{"compound": "MoPbLiF6", "space_group": "P-31c, #163", "method": "r2SCAN+U", "effective mass of electrons [m₀]": 1.10}
{"compound": "K3Li3As2", "space_group": "R-3m", "method": "r2SCAN+rVV10", "effective mass of electrons [m₀]": 0.22}
{"compound": "K2HfB2O6", "space_group": "R-3m, #166", "method": "DFT-r2SCAN", "effective mass of electrons [m₀]": 0.92}
{"compound": "CrPbKF6", "space_group": "P-31c, #163", "method": "r2SCAN+U", "effective mass of electrons [m₀]": 1.50}
{"compound": "ordered Na0.5Li1.5PaTe3", "space_group": "C2/m, #12", "method": "r2SCAN+rVV10", "effective mass of electrons [m₀]": 3.60}
{"compound": "Zn3In2Te6", "space_group": "R3", "method": "r2SCAN+rVV10", "effective mass of electrons [m₀]": 0.17}
{"compound": "Na3Ag3CuF8", "space_group": "C2/m", "method": "DFT-r2SCAN", "effective mass of electrons [m₀]": 11.00}
{"compound": "SrCo3(CO3)4", "space_group": "R3", "method": "r2SCAN+U", "effective mass of electrons [m₀]": 29.00}
{"compound": "C15H12CdN4O4", "space_group": "P-1, #2", "method": "r2SCAN+rVV10", "effective mass of electrons [m₀]": 17.00}
{"compound": "Rb2ZrF6", "space_group": "P-3m1", "method": "DFT-r2SCAN", "effective mass of electrons [m₀]": 7.50}
{"compound": "SrBi2S4", "space_group": "R-3m", "method": "r2SCAN+rVV10", "effective mass of electrons [m₀]": 0.33}
{"compound": "BaFe2O7B2", "space_group": "R32, #155", "method": "r2SCAN+U", "effective mass of electrons [m₀]": 28.00}
{"compound": "CoSrF6", "space_group": "R-3, #148", "method": "r2SCAN+U", "effective mass of electrons [m₀]": 10.00}
{"compound": "Ca3ThZr2N6", "space_group": "C2/m", "method": "DFT-r2SCAN", "effective mass of electrons [m₀]": 0.39}
{"compound": "WMnN2", "space_group": "Pbcm, #57", "method": "DFT-r2SCAN", "effective mass of electrons [m₀]": 0.88}
{"compound": "UScCsS5", "space_group": "Cmcm, #63", "method": "r2SCAN+rVV10", "effective mass of electrons [m₀]": 13.00}